Task: estimate the DFT (PBE) result for TaWGe4 (Cmmm).
Answer: D(E) averaged from about 0.2 eV below to about 0.2 eV above EF 0.297 states/eV per atom

Task: estimate the RPBE result for AgAuSn (I4/mmm) (under uniaxial strain of +3% in the [110] direction).
Answer: D(E) averaged from about 0.2 eV below to about 0.2 eV above EF 0.342 states/eV per atom